{"compound": "ZrY5Sb6 (010)", "space_group": "C2/m, #12", "system": "6.4 Å film", "method": "r2SCAN meta-GGA", "calculated band gap [eV]": 0.00}
{"compound": "CdZn3S3Se", "space_group": "Cm", "system": "(010) surface, 3.9 Å film", "method": "HSE06 hybrid DFT", "calculated smallest direct gap [eV]": 3.825}
{"compound": "Ir7Nb", "space_group": "Fm-3m, #225", "system": "neutral C_{i}, 32-atom cell", "method": "rVV10", "density of states within about 0.4 eV of the Fermi level [states/eV per atom]": 0.733}
{"compound": "Ba7Bi3O2", "space_group": "I4/mmm", "system": "neutral B interstitial, 24-atom cell", "method": "MS1", "remark": "doubtful: the average over energy may be far from the value at the Fermi level itself, and can even change the other way", "density of states within about 0.4 eV of the Fermi level [states/eV per atom]": 0.287}
{"compound": "wurtzite BP", "space_group": "P63mc", "system": "Hg substituting for B, 1 in 36", "method": "HSE06 hybrid DFT", "calculated widest gap near the Fermi level [eV]": 1.067, "calculated gap between filled and empty levels [eV]": 0.000, "observed": "undoped BP (zincblende, F-43m): band gap 2.1 eV (300 K)"}
{"compound": "Ga2In5Sb7", "space_group": "I-4m2, #119", "system": "Bi_{Sb} (site 3 of 4), 1 in 14", "method": "DFT (PBEsol)", "substitution energy [eV]": 0.32}
{"compound": "Ir2HfSc2", "space_group": "P-3m1, #164", "system": "neutral Hf_{Ir}, 45-atom cell, from the pure elements", "method": "DFT-LDA", "remark": "doubtful: it includes the strain energy of another functional's geometry", "formation energy [eV]": 4.04}
{"compound": "Zr8NO2", "system": "(10-10)-oriented film, about 12 Å thick (on the ordered crystal's own axes), with S for the outermost O", "method": "HSEsol", "density of states within about 0.2 eV of the Fermi level [states/eV per atom]": 0.592}
{"compound": "α-molybdenum diboride", "system": "Pd_{Mo}, 6.25% Pd", "method": "HSE06 hybrid DFT", "density of states within about 0.4 eV of the Fermi level [states/eV per atom]": 0.342}
{"compound": "HgMnTe2", "space_group": "R-3m, #166", "method": "r2SCAN meta-GGA", "net magnetic moment [μB/atom]": 0.81}
{"compound": "Ba2LaRuO6", "space_group": "R-3", "system": "Ti substituting for Ba, 1 in 8", "method": "r2SCAN meta-GGA", "remark": "not the ground state", "net spin moment of the cell [μB]": 10, "largest spin moment on one atom [μB]": 1.590}
{"compound": "platinum ditelluride", "space_group": "P6_3mc, #186", "system": "free-standing 2D crystal, 1 layer", "method": "SG4", "ionization energy [eV]": 4.56}
{"compound": "GaRh2CaSi (100)", "space_group": "P4/nmm, #129", "system": "8.2 Å film", "method": "r²SCAN+SOC", "calculated band gap [eV]": 0.00}
{"compound": "Bi2Ag2Ba", "space_group": "Cmme, #67", "system": "Au_{Bi} (5-fold site), 1 in 12", "method": "DFT (PBEsol)", "substitution energy [eV]": 0.50}
{"compound": "Au4Ti", "space_group": "C2/m, #12", "system": "Co_{Au}, 1 in 24", "method": "DFT (PBEsol)", "substitution energy [eV]": 0.19}
{"compound": "delafossite CuScO2 (11-20)", "space_group": "R-3m, #166", "system": "9.6 Å film", "method": "r2SCAN meta-GGA", "surface energy [J/m2]": 1.19}
{"compound": "Hg2PoTe", "space_group": "P4/mmm, #123", "method": "r²SCAN+SOC", "density of states within about 0.4 eV of the Fermi level [states/eV per atom]": 0.532}
{"compound": "Zr4Fe2Pt2SbAs3", "space_group": "C2", "method": "MACE-MPA-0 (machine-learned potential)", "formation energy [eV/atom]": -0.74}
{"compound": "Sr2Sn2Bi", "space_group": "Cmmm", "system": "(110) surface, 4.4 Å film", "method": "vdW-DF", "remark": "doubtful: it includes the strain energy of another functional's geometry", "surface energy [J/m2]": 0.58}
{"compound": "Sc2Ir3Ga", "space_group": "P-3m1", "system": "(10-10) surface, 11.5 Å film", "method": "DFT (PBEsol)", "surface energy [J/m2]": 2.34}
{"compound": "Zn4HgS4Se", "space_group": "Cm, #8", "method": "HSE03", "calculated widest gap near the Fermi level [eV]": 1.681, "calculated gap between filled and empty levels [eV]": 1.681}
{"compound": "Cr3V5 (110)", "space_group": "P4/mmm, #123", "system": "4.1 Å film", "method": "HSE12s", "calculated band gap [eV]": 0.00}
{"compound": "GaCr3C (110)", "space_group": "Cmcm, #63", "system": "5.4 Å film", "method": "PBEsol+DMFT", "largest lasting moment of a d shell in the paramagnet [μB]": 1.448, "largest instantaneous moment of a d shell [μB]": 2.484, "mass enhancement of the quasiparticles": 2.126}
{"compound": "SiN2", "space_group": "Pa-3, #205", "system": "Ru_{Si}, 1 in 16", "method": "DD-PBE0", "calculated widest gap near the Fermi level [eV]": 3.321, "net spin moment of the cell [μB]": 2, "largest spin moment on one atom [μB]": 1.533}
{"compound": "PdCr3N", "space_group": "R-3m, #166", "system": "Sn_{Pd}, 1 in 7", "method": "r2SCAN meta-GGA", "remark": "not the ground state; doubtful: it includes the strain energy of another functional's geometry", "substitution energy [eV]": -0.23}
{"compound": "Ga6InP3Sb4", "space_group": "Cm, #8", "system": "neutral Sb_{Ga} (site 1 of 6), 42-atom cell", "method": "r2SCAN meta-GGA", "mean outward shift of the defect site's first shell of neighbours [Å]": 0.234, "largest shift of a host atom [Å]": 0.324}
{"compound": "GaIn3P2As2", "space_group": "P-4m2, #115", "system": "neutral Ga_{As} (site 3 of 3), 32-atom cell", "method": "r²SCAN+D3(BJ)-ATM", "remark": "doubtful: the moment doesn't fit the electron count, so bands are partly filled on this k-mesh", "net spin moment of the cell [μB]": 1, "largest spin moment on one atom [μB]": 0.184}
{"compound": "Rh6MgSiAs3", "space_group": "P-6m2, #187", "system": "neutral Si_{As}, 33-atom cell, from the pure elements", "method": "AM05", "remark": "doubtful: it includes the strain energy of another functional's geometry", "formation energy [eV]": -0.83}
{"compound": "VWS4", "space_group": "Pmma, #51", "method": "BEEF-vdW", "density of states within about 0.4 eV of the Fermi level [states/eV per atom]": 0.511}
{"compound": "Pt5P2 (001)", "space_group": "C2/c, #15", "system": "7.3 Å film", "method": "r²SCAN+SOC", "remark": "doubtful: it includes the strain energy of another functional's geometry", "surface energy [J/m2]": 1.39}
{"compound": "Ga3AlB3N7", "space_group": "R3m", "system": "O substituting for N (site 7 of 7), 3.57% O", "method": "HSE06 hybrid DFT", "calculated widest gap near the Fermi level [eV]": 3.129, "calculated gap between filled and empty levels [eV]": 0.000}
{"compound": "Ru3Cr", "space_group": "P-6m2, #187", "system": "W_{Cr}, 1 in 9", "method": "r²SCAN+rVV10", "substitution energy [eV]": -0.31}